DFT results

formula, symmetry, functional, max. atomic spin moment ms [Bohr magnetons]
BaCuP2O7, P-1, DFT-PBEsol, 0.654